First-principles data

Cs2CdPbCl6 (space group Fm-3m) by PET-MAD-S 1.6 (machine-learned potential) -> polycrystalline longitudinal elastic wave velocity v_l 3.309 km s⁻¹, v_t (polycrystal) 1.703 km s⁻¹, elastic Debye temperature θ_D 177.8 K
CoSnPF (space group P4/mmm, No. 123) by GGA-PBE -> polycrystalline longitudinal elastic wave velocity v_l 4.300 km s⁻¹, v_t (polycrystal) 2.320 km s⁻¹, elastic Debye temperature θ_D 296.0 K
PbSnBa6O2 (space group Fm-3m, No. 225) by GGA-PBE -> polycrystalline longitudinal elastic wave velocity v_l 3.473 km s⁻¹, v_t (polycrystal) 2.103 km s⁻¹, elastic Debye temperature θ_D 213.7 K
rock-salt CrN (space group Fm-3m, No. 225) by MACE-MPA-0 (machine-learned potential) (remark: not the ground state) -> polycrystalline longitudinal elastic wave velocity v_l 5.554 km s⁻¹, v_t (polycrystal) 2.433 km s⁻¹, elastic Debye temperature θ_D 398.5 K